First-principles data

Formula & Symmetry & System & Theory & Remark & Result & experiment \\
\hline
nickel zinc phosphide NiZnP & P4/nmm & - & DFT-r2SCAN & - & net magnetization 0.00 Bohr magnetons per atom & - \\
La4O4Te & I4/mmm & - & r²SCAN+D4 & - & theoretical E$_{gap}$ 0.00 eV & - \\
nickel thorium nitride NiTh$_{2}$N$_{3}$ & Immm & - & r²SCAN+rVV10 & - & cell volume per atom 14.1 Å³/atom & - \\
gallium arsenate & P2/c & - & DFT-r2SCAN & - & ΔH$_{f}$ -1.65 eV/atom & GaAsO4 (P3121): formation enthalpy -240.6 kcal/mol, or -1.739 eV/atom (298 K) \\
manganese aluminum tin antimonide Mn$_{4}$AlSn$_{2}$Sb$_{2}$ & P2/m & - & DFT-r2SCAN & - & B$_{0}$ 40 GPa & - \\
RbY7Te20 & Cmcm & - & DFT-PBEsol & - & theoretical E$_{gap}$ 0.00 eV & - \\
Sr$_{5}$Si$_{3}$F & I4/mcm & - & DFT-r2SCAN & - & ΔH$_{f}$ -1.11 eV/atom & - \\
thorium titanium sulfide ThTi$_{6}$S$_{14}$ & R$\bar{3}$ & - & HSE06+D3 & - & theoretical E$_{gap}$ 1.09 eV & - \\
barium yttrium copper telluride BaYCuTe$_{3}$ & Cmcm & - & DFT-r2SCAN & - & B$_{0}$ 39 GPa & - \\
MgHf18N12S15 & Cm & - & DFT-r2SCAN & - & rigidity modulus 62 GPa; modulus of elasticity 158 GPa & - \\
AuIn3O6 & P-1 & (110) surface & DFT-r2SCAN & with the H2O split & H$_{2}$O adsorption energy at a metal or metalloid cation site -1.00 eV; E$_{ads}$(CO) − E$_{ads}$(H$_{2}$O) on a metal or metalloid ion 0.77 eV & - \\
Fe9Zn & P4/mmm & - & DFT-r2SCAN & - & net magnetization 2.37 Bohr magnetons per atom & - \\
Zr$_{2}$Si$_{2}$AsTe & P4mm & - & DFT-r2SCAN & - & ΔH$_{f}$ -0.84 eV/atom & - \\
Sr$_{2}$Mg$_{2}$ON$_{2}$ & R$\bar{3}$m & - & DFT-r2SCAN & - & net magnetization 0.00 Bohr magnetons per atom & - \\
rhodium platinum silicide Rh$_{2}$Pt$_{4}$Si$_{3}$ & I4/mmm & (001) facet & the study of adsorption in HSE06+D4 (starting from r²SCAN's structures) & - & ΔE_H* (HSE06+D4) -0.54 eV; ΔE_S* (HSE06+D4) -1.31 eV; HSE06-D4 adsorption energy of H relative to that of S 0.77 eV & - \\
V$_{6}$WSe$_{10}$S$_{4}$ & R3 & - & r²SCAN+rVV10 & - & cell volume per atom 19.7 Å³/atom & - \\